DFT results

compound, system, method, remark, one-third of the trace of the ¹H hyperfine tensor [MHz], smallest-magnitude eigenvalue of the ¹H hyperfine matrix [MHz], principal ¹H hyperfine coupling constant of intermediate magnitude [MHz], ¹H hyperfine interaction along the principal axis of strongest coupling [MHz]
a-InGaZnO4 at a low density of 4.75 g/cm³, "H atom (neighbours Ga at 1.57 Å (which has 3 O), In at 2.17 Å (5 O); nearest O at 2.54 and 2.72 Å) at an O vacancy with one H 3.6 Å away (charge 0; as H on metal; the missing O was bonded to 1 In, 2 Ga and 1 Zn; the metals nearest to the vacant site are Ga at 1.8 Å, Zn at 2.7 Å, Ga at 3.0 Å, Ga at 3.4 Å and Ga at 3.7 Å)", HSE06 on r2SCAN geometries, not checked against measurements; a learned potential made the glass; this form is never the stable one in HSE06, 7.4, 6.1, 6.5, 9.7